polar orthorhombic (Pca21) Hf0.5Zr0.5O2 with Mg on 6.25% of the cation sites and compensating vacancies on 3.12% of the O sites, clamped to the polar phase's (111) plane at 0% biaxial strain, in its own lowest orientation, one quasi-random Hf15Zr15Mg2O62 cell | r2SCAN+rVV10 | volume per cation site 33.44 Å³ | mean in-plane stress (positive if tensile) 0.0 GPa